1. orthorhombic Ru₅Si₃(010) on a cubic BaZrO₃(100) substrate: r2SCAN+rVV10 with HSE06 band edges (remark: this method failed a lab check: a barrier's change between two metals on one substrate) electron barrier 1.57 eV, hole barrier 3.11 eV